First-principles data

1. Ge(100)-(2×1) with the dangling bond of every dimer atom saturated by one H, surface Ge atom (bonded to H and 2 Ge, and to F of the adsorbate; level with the adsorbate-free surface's top heavy atom) beside reacted NF3 (split into F2N (on Ge) and F (on Ge)), θ = 0.78 nm⁻²: r²SCAN ΔSCF on r²SCAN+rVV10 geometries (remark: a 3p hole stands in for the 3d one; other products may be lower) binding energy E<sub>b</sub> of the germanium 3d5/2 level with respect to the vacuum level of the surface without adsorbates (calibrated to one measured line) 34.63 eV, binding energy offset of the germanium 3d5/2 photoemission peak from the substrate's own peak 0.98 eV, Ge 3d5/2 XPS shift due to initial-state effects, measured from the substrate's own peak 0.43 eV, final-state (screening) contribution to the Ge 3d5/2 binding energy shift from the substrate line 0.55 eV
2. slab model of the monoclinic HfO<sub>2</sub> (100) surface (P21/c, free-standing, 6 cation layers), 1 × 3 O removed and 1 × 2 N added per 27 Å² of each surface: HSE06 on r²SCAN+rVV10 geometries (remark: not checked against measurements; the k-mesh can miss a band edge) average bulk-based EA of the two surfaces 0.90 eV
3. In-Zn-O in the amorphous phase (In:Zn at. ratio 1:2), O atom (neighbours Zn at 2.05 Å (which has 4 O), Zn at 2.07 Å (4 O), Zn at 2.07 Å (5 O), In at 2.16 Å (5 O)), defect-free quenched configuration #6: DFT (r2SCAN) (remark: not checked against measurements; a learned potential made the glass) initial-state contribution to the O 1s binding energy shift from the average over O atoms in the defect-free film -0.19 eV
4. gaseous Ru(O)H, name: hydridooxoruthenium: binary-encounter-Bethe (BEB) theory on G0W0 levels//ωB97X-D3(BJ) (remark: not checked against measurements) maximum total ionisation cross section by electron impact 8.24 Å², electron ionization (EI) cross-section peak energy 80 eV
5. In-Ga-O in the amorphous phase (In:Ga at. ratio 2:1), H atom (neighbours In at 1.77 Å (which has 5 O); nearest O at 2.49 and 2.65 Å) at interstitial H (charge -1; as H on metal; nearest metals In at 1.8 Å, Ga at 2.5 Å, Ga at 2.8 Å, Ga at 2.9 Å and Ga at 3.0 Å): LAK on r²SCAN geometries (remark: such values missed their lab check, which had only other elements; a learned potential made the glass; usually not the lowest form at this charge; includes a lasting rearrangement of the glass) ²H NMR quadrupolar coupling parameter C_Q 0.057 MHz, asymmetry parameter η of the electric field gradient tensor 0.11
6. the gas-phase protolysis Nb((CH3)3CN)(N(CH3)2)3 + CH3OH → Nb((CH3)3CN)(N(CH3)2)2(CH3O) + HN(CH3)2: ωB97X-D3(BJ) distance between the newly bonded Nb and O atoms in the first product 1.92 Å, MBO of the newly formed Nb–O bond in product 1 0.83, Hirshfeld partial charge on the Nb atom of the first product 0.81 e, length of the newly formed H–N bond in the second product 1.01 Å, Mayer bond order of the new H-N bond in the second product 0.98
7. Si, defect pair of tellurium at a substitutional site and sulfur at a substitutional site (Te<sub>Si</sub>–S<sub>Si</sub>), charge +1, spin 1/2, about Cs symmetry, nucleus: Si with 1 S at 2.29 Å and 3 Si at 2.33 to 2.36 Å, 3.97 Å from the atom with the most spin: DD-PBE0 on HSE06 geometries (remark: probably depends on the cell's size; sensitive to the k-mesh) net unpaired spin inside the atomic Voronoi polyhedron 0.069 electrons
8. clean silver (111) surface, ordered monolayer of the sulfonic acid C4H10O3S (R-SO3H → RSO3* + ½ H2, R = butyl), Γ = 4.63 molecules nm⁻², 1/cell: optB88-vdW on rev-vdW-DF2 geometries (remark: not checked against measurements; noisy by about 0.05 eV) work function of the bare surface 4.78 eV
9. zinc-blende ZnSe (space group F-43m), vacancy of Se next to interstitial H, charge +1, atom: Zn with 1 H at 1.78 Å and 3 Se at 2.45 to 2.55 Å, 1.8 Å from the defect: DFT (r2SCAN) ground-state q<sub>Bader</sub>(Zn) 0.81 e, Zn Bader charge variation ΔQ with respect to the perfect lattice 0.01 e
10. GaN, defect pair of silicon incorporated on the gallium sublattice and aluminum incorporated on the gallium sublattice (Si<sub>Ga</sub>–Al<sub>Ga</sub>), charge state +1, Cs symmetry: HSE06 at r²SCAN's lattice (remark: further local modes may be missing) ⟨d(Si–N)⟩ over 4 N neighbors of the defect Si 1.784 Å, ⟨d(Al–N)⟩ over 4 N neighbors of the defect Al 1.907 Å
11. a-InGaZnO (In:Ga:Zn = 1:3:2), Zn atom (bonded to 4 O; 3.92 Å from the defect) (the lower in coupling of 2 such) at an O vacancy holding one H (charge +1; as H on metal; the missing O was bonded to 1 Ga and 3 Zn; nearest metals Zn at 1.9 Å, Zn at 1.9 Å, Ga at 2.4 Å, Zn at 3.0 Å and Ga at 3.4 Å): DFT (r2SCAN) (remark: such values missed their lab check; a learned potential made the glass; the sign means little, as η is near 1) ⁶⁷Zn NQCC (C_Q) -19.7 MHz, asymmetry parameter η of the electric field gradient tensor 0.99
12. gaseous MoO2(NH2)(iPr-amd), name: amido(N,N'-diisopropylacetamidinato)dioxomolybdenum: ωB97X-D3(BJ) ZPVE 7.582 eV
13. a-As<sub>2</sub>Se<sub>3</sub>, reaction As-Se + NH3 → As-NH2 + H-Se of one molecule with one As-Se bond, for one representative 2.41 Å As–Se bond, attacked As coordinated by 3 Se, leaving Se by 2 As, As–Se–As angle 94°: PBE0-D3(BJ) on r²SCAN+rVV10 geometries (remark: the same calculation in r2SCAN+rVV10 missed its lab check on reaction energies; a learned potential made the glass) ΔE<sub>rxn</sub> (vs. free molecule + empty glass, negative = favourable) 1.19 eV
14. amorphous In-Ga-Zn oxide (In:Ga:Zn = 2:1:2), O atom (of a hydroxyl; neighbours Ga at 1.98 Å (which has 4 O), In at 2.24 Å (5 O), In at 2.31 Å (6 O); H at 1.031 Å; 1.03 Å from the defect) at interstitial H (charge +1; as a hydroxyl; nearest metals In at 2.6 Å, In at 2.7 Å, Ga at 2.7 Å, In at 2.8 Å and In at 3.0 Å): r²SCAN ΔSCF (remark: a learned potential made the glass; without the cell's charged background, about 0.2 eV higher per unit of positive charge) O 1s chemical shift in binding energy, referenced to the average of all O sites in the defect-free film 1.25 eV
15. Si-N bond-breaking reaction in wet etching of silicon nitride (modeled as a Si(NH<sub>2</sub>)F<sub>2</sub>-NHSiH<sub>3</sub> cluster) by aqueous OH⁻ with N(CH<sub>3</sub>)<sub>4</sub>⁺, 3 additional explicit water molecules, 1 M preassociated etchant, associative pathway: r²SCAN-D4/SMD//B3LYP-D4 (remark: this method missed its lab check; ωB97M-V's Si-N barriers are far below those from measured etch rates) Gibbs free energy of activation ΔG‡ at 25 °C for the greatest climb from the reactants or any previously reached minimum 49.1 kJ/mol, log10(k<sub>Eyring</sub>/s⁻¹) per bond at 25 °C with 1 mol/L pre-associated etchant 4.2
16. In-Ga-O in the amorphous phase (In:Ga at. ratio 1:5), O atom (bonded to 3 Ga; 2.39 Å from the defect) at an O vacancy holding one H (charge -1; as H on metal; the missing O was bonded to 1 In and 2 Ga; nearest metals Ga at 1.6 Å, Ga at 2.0 Å, In at 2.2 Å, Ga at 3.3 Å and Ga at 3.3 Å): LAK on r²SCAN geometries (remark: such values missed their lab check; a learned potential made the glass; metals trap two of the electrons, and in HSE06 such forms are almost never as stable as charge +1) ¹⁷O C_Q 5.23 MHz